crystal  case  theory  remark  zinc-67 quadrupolar coupling C_Q [MHz]  quadrupolar asymmetry parameter ηQ
amorphous InGaZnO4 with a low mass density of 5.53 g cm⁻³  Zn atom (neighbours O at 1.98, 2.03 and 2.09 Å; H at 1.71 Å; nearest metal Zn at 3.02 Å; 1.71 Å from the defect) at an O vacancy holding one H (charge -1; as H on metal; the missing O was bonded to 1 In, 1 Ga and 1 Zn; nearest metals Zn at 1.8 Å, In at 2.4 Å, Ga at 2.8 Å, In at 2.9 Å and Zn at 3.0 Å)  HSE06 on r²SCAN geometries  such values missed their lab check; a learned potential made the glass; metals trap two of the electrons, and in HSE06 such forms are almost never as stable as charge +1; includes a lasting rearrangement of the glass  14.8  0.82